{"compound": "CuRhNi2Al2", "space_group": "Amm2", "method": "MACE-MPA-0 (machine-learned potential)", "ΔHf [eV atom⁻¹]": -0.44}
{"compound": "AlSBr", "space_group": "#11", "method": "r2SCAN+D3(BJ)", "ΔHf [eV atom⁻¹]": -1.37}
{"compound": "ZnCu₂GeTe₃Se", "space_group": "#38", "system": "ordered Cm structure with 42% unlike-atom pairs", "method": "SevenNet-l3i5 (machine-learned potential)", "ΔHf [eV atom⁻¹]": -0.23}
{"compound": "AgPS₂", "space_group": "#99", "method": "PBEsol", "ΔHf [eV atom⁻¹]": -0.08}
{"compound": "AgVZr₂", "space_group": "#123", "method": "LDA", "ΔHf [eV atom⁻¹]": 0.00}
{"compound": "ZnMgBa₂N", "space_group": "#123", "method": "SCAN+rVV10", "ΔHf [eV atom⁻¹]": -0.37}
{"compound": "Mo₂As₂P", "space_group": "#8", "method": "PBEsol", "ΔHf [eV atom⁻¹]": -0.37}
{"compound": "GeBiSbSe₄", "system": "2D form", "method": "LDA", "remark": "doubtful: it includes the strain energy of another functional's geometry", "ΔHf [eV atom⁻¹]": -0.21}
{"compound": "C₁₄H₄Br₆N₄", "space_group": "#2", "method": "optPBE-vdW", "ΔHf [eV atom⁻¹]": 0.01}
{"compound": "NbCs₂O₃F", "space_group": "#107", "method": "r2SCAN", "ΔHf [eV atom⁻¹]": -2.78}
{"compound": "Sc₂AsSbO₈", "space_group": "#65", "method": "r2SCAN", "ΔHf [eV atom⁻¹]": -2.49}
{"compound": "Ga₂Au₃PdCa₂", "space_group": "#156", "method": "vdW-DF3-opt2", "remark": "doubtful: it includes the strain energy of another functional's geometry", "ΔHf [eV atom⁻¹]": -0.65}
{"compound": "In₂Cu₃", "space_group": "#164", "method": "r2SCAN", "ΔHf [eV atom⁻¹]": -0.01}
{"compound": "Ti₂NaO₄", "space_group": "#227", "method": "SevenNet-l3i5 (machine-learned potential)", "ΔHf [eV atom⁻¹]": -2.75}
{"compound": "Sr2ZrRuO6", "space_group": "I4/m", "method": "SevenNet-0 (machine-learned potential)", "ΔHf [eV atom⁻¹]": -2.53}
{"compound": "ZnCu₂Re", "space_group": "#123", "method": "MACE-MPA-0 (machine-learned potential)", "ΔHf [eV atom⁻¹]": 0.14}
{"compound": "NbCsRb₂O₄", "space_group": "#40", "method": "MACE-MPA-0 (machine-learned potential)", "ΔHf [eV atom⁻¹]": -2.23}
{"compound": "NiV", "space_group": "#51", "method": "MS-B86bl", "remark": "doubtful: it includes the strain energy of another functional's geometry", "ΔHf [eV atom⁻¹]": -0.21}
{"compound": "HfLi₂Na₂S₂O₂", "space_group": "#12", "method": "PBEsol", "ΔHf [eV atom⁻¹]": -1.87}
{"compound": "Ni₆PtCr", "space_group": "#123", "method": "optPBE-vdW", "remark": "doubtful: it includes the strain energy of another functional's geometry", "ΔHf [eV atom⁻¹]": -0.01}
{"compound": "Na2NiCl5", "space_group": "I4mm", "method": "MACE-MPA-0 (machine-learned potential)", "remark": "doubtful: it relaxed to a cell whose proportions differ from the given one's by over 8%", "ΔHf [eV atom⁻¹]": -1.20}
{"compound": "Ba3As2Sb", "space_group": "P-62m", "method": "PBEsol", "ΔHf [eV atom⁻¹]": -1.03}
{"compound": "InLaTeSe", "space_group": "#6", "method": "PBEsol", "ΔHf [eV atom⁻¹]": -1.23}
{"compound": "MnNiSi", "space_group": "P63/mmc", "method": "MACE-MPA-0 (machine-learned potential)", "ΔHf [eV atom⁻¹]": -0.46}